PBEsol ΔSCF on r2SCAN+rVV10 geometries run on adsorbate-free Mo(110), surface Mo atom (bonded to H and 10 Mo, and to 2 C of the adsorbate; 0.1 Å above the adsorbate-free surface's top heavy atom) beside intact adsorbed butanal, adsorbed at an areal density of 0.89/nm² (remark: its lab check passed, but had no case like this) finished: binding energy E_b of the molybdenum 3d5/2 level with respect to the Fermi energy after calibration to one experimental line = 227.82 eV, Mo 3d5/2 CLS relative to the substrate component = -0.08 eV